DFT results

Within SG4, the (001) face of Hf-Pt-Ga compound Hf2PtGa2 (No. 12) (film thickness 8.6 Å) is found to have a work function Φ of 3.88 eV.
Within LDA, the (11-20) face of strontium niobium oxide SrNbO3 (No. 167) (film thickness 11.4 Å) is found to have a work function Φ of 2.76 eV.
A film, in (010) orientation, of Pt-In compound Pt5In (ca. 12 Å thick, outermost platinum exchanged for silver) was studied in HISS (remark: doubtful), where its work function Φ equals 4.04 eV.
The (10-10) face of Mg-Sc-Ga compound MgScGa (No. 189) (film thickness 12.0 Å) was studied in r2SCAN+D3(BJ)-ATM, where its work function Φ equals 3.51 eV.